Computed values

At the DD-PBE0 on HSE06 geometries level, interstitial O in bixbyite In2O3 (Ia-3) (charge +1, spin 1/2, about C1 symmetry, nucleus: In with 6 O at 2.12 to 2.24 Å, 4.62 Å from the atom with the most spin) (remark: the isotropic part lacks core polarization) shows an isotropic hyperfine coupling constant a_iso for ¹¹⁵In of -6.22 MHz and a ¹¹⁵In anisotropic HF coupling A_aniso (A∥ = A_iso + 2A_aniso) of 0.18 MHz.